compound, space group, case, functional, remark, result
LaYFe2CGe2, Cm, -, HSE06, -, electronic density of states near the Fermi level (within about 0.4 eV) 0.344 states/eV per atom
AuBi2Sb, R-3m, "neutral Bi vacancy, 28-atom cell", HSE06, -, electronic density of states near the Fermi level (within about 0.4 eV) 0.420 states/eV per atom
ScRhPt2, P4/mmm, "Sc-site Hf, sublattice concentration 1/8", HSE06, -, electronic density of states near the Fermi level (within about 0.4 eV) 0.575 states/eV per atom
Pd5AuAs, P4/mmm, -, rMS-RPBEl, -, electronic density of states near the Fermi level (within about 0.4 eV) 0.563 states/eV per atom
Ag2GeSiTe4, Fmm2, "Sn substituting for Si, 16.7% Sn", optPBE-vdW, -, electronic density of states near the Fermi level (within about 0.4 eV) 0.169 states/eV per atom
CaYSn2, P4/mmm, "Y-site La, dopant: La, 10%", r2SCAN, -, electronic density of states near the Fermi level (within about 0.4 eV) 0.570 states/eV per atom
Ag3Ni3TeO8, C2/m, "neutral antisite Ni on the Ag sublattice (site 1 of 2), 30-atom supercell", PBEsol, doubtful, electronic density of states near the Fermi level (within about 0.4 eV) 0.329 states/eV per atom; cell spin magnetic moment 9 μ_B; largest local spin magnetic moment μ_spin 1.350 μ_B
V3Cu, Pm-3n, "vanadium-site Mo, sublattice concentration 1/24", r2SCAN, doubtful, electronic density of states near the Fermi level (within about 0.4 eV) 1.092 states/eV per atom; spin polarization ratio near the Fermi energy 17.02 %; cell spin magnetic moment 10.63 μ_B; largest local spin magnetic moment μ_spin 0.970 μ_B
Rb4NiO4, C2/m, "neutral Ni vacancy defect, 36-atom supercell", HSE06, -, electronic density of states near the Fermi level (within about 0.4 eV) 0.131 states/eV per atom; spin polarization ratio near the Fermi energy -88.70 %; cell spin magnetic moment 10 μ_B; largest local spin magnetic moment μ_spin 1.161 μ_B
MgYbGa4, P-6m2, -, PBEsol, doubtful, electronic density of states near the Fermi level (within about 0.4 eV) 1.174 states/eV per atom
CaCu8As4, I4/m, "neutral As-on-Cu antisite (9-fold site), 26-atom cell", r2SCAN, -, electronic density of states near the Fermi level (within about 0.4 eV) 0.261 states/eV per atom
Ni3AgAl4, P4/mmm, -, r2SCAN+rVV10, -, electronic density of states near the Fermi level (within about 0.4 eV) 0.344 states/eV per atom
PdTe2, Pnma, "Se substituting for Te (site 2 of 2), 1 in 16", HISS, -, electronic density of states near the Fermi level (within about 0.4 eV) 0.334 states/eV per atom
Ca2PdZn7, C222, "Sr substituting for Ca, 1 in 6", r2SCAN+SOC, doubtful, electronic density of states near the Fermi level (within about 0.4 eV) 0.376 states/eV per atom
BaSb3, C2/m, -, PBEsol, -, electronic density of states near the Fermi level (within about 0.4 eV) 0.250 states/eV per atom
ordered LuSe0.75S0.25, Pm-3m, "neutral antisite S on the Se sublattice, 32-atom supercell", optB88-vdW, -, electronic density of states near the Fermi level (within about 0.4 eV) 0.467 states/eV per atom
LaSc2Ga2, I4/mmm, "Sc-site Nb, sublattice concentration 1/10", optB88-vdW, -, electronic density of states near the Fermi level (within about 0.4 eV) 1.020 states/eV per atom
V3Al, Cmmm, -, HISS, -, electronic density of states near the Fermi level (within about 0.4 eV) 0.756 states/eV per atom
Sr2Pd3GaGe4, C222, "Sr-site Ca, sublattice concentration 1/6", HSE06, -, electronic density of states near the Fermi level (within about 0.4 eV) 0.348 states/eV per atom
Mg3Si2, P4/mbm, "neutral Kr interstitial, 40-atom cell", HSEsol, -, electronic density of states near the Fermi level (within about 0.4 eV) 0.244 states/eV per atom
Fe4Pt5Ni, P4/mmm, "Mn substituting for Pt (site 3 of 3), 10% Mn", r2SCAN, -, electronic density of states near the Fermi level (within about 0.4 eV) 0.748 states/eV per atom; spin polarization ratio near the Fermi energy -57.90 %; cell spin magnetic moment 33.92 μ_B; largest local spin magnetic moment μ_spin 3.875 μ_B
Sr4CaZn, P4/mmm, -, PBEsol, -, electronic density of states near the Fermi level (within about 0.4 eV) 1.137 states/eV per atom; modulus of rigidity (Hill average) 9.57 GPa; VRH-averaged elastic modulus E 24.04 GPa; elastic constant C11 34.14 GPa; elastic constant C12 3.70 GPa; elastic constant C13 12.74 GPa
Au3In4, I-43d, "neutral antisite Au on the In sublattice, 28-atom supercell", r2SCAN+SOC, doubtful, electronic density of states near the Fermi level (within about 0.4 eV) 0.282 states/eV per atom
C14 Be2W, P63/mmc, "neutral W-on-Be antisite (site 2 of 2), 36-atom cell", SOGGA, -, electronic density of states near the Fermi level (within about 0.4 eV) 0.305 states/eV per atom